Calculated properties

K4H4TeS3 (space group P1)
functional: PBEsol
lattice parameter a: 5.339 Å
b-axis lattice constant: 7.394 Å
cell parameter along the c axis: 7.558 Å
volumetric mass density: 2.376 g/cm3
mean nearest-neighbour distance: 1.929 Å

SrMgAg2Ga2 (space group P-3m1)
functional: r2SCAN
ρ_0 × λ (∥ c): 41.59 10⁻¹⁶ Ω m²